formula	space group	case	theory	result
WC-type niobium nitride	No. 187	at 12 GPa	DFT-PBE	average DOS within approximately ±0.2 eV of the Fermi level 0.115 states/eV per atom
ordered Sn0.5Ge0.5C7	No. 115	-	DFT-HSE06	theoretical E_g^dir 2.903 eV
Ge2Sn4S3Se3	No. 10	-	MACE-MPA-0 (machine-learned potential)	compression modulus 56 GPa
NiPtGeSi	No. 31	-	SevenNet-0 (machine-learned potential)	isotropic shear modulus μ (Hill approximation) 26.73 GPa; E_VRH 75.42 GPa; Hill-averaged Poisson ratio 0.410; longitudinal wave speed c_L in a polycrystal 4.169 km s⁻¹; S-wave velocity of the polycrystalline material 1.624 km s⁻¹; Debye temperature from elastic constants 224.7 K